With HSE06+D3, we obtain for cubic PtSbP in P2₁3 an atomic volume of 18.0 Å³/atom. With DFT-LDA, we obtain for rhombohedral Tl₆Si₂O₇ in R3̄ an atomic volume of 20.7 Å³/atom.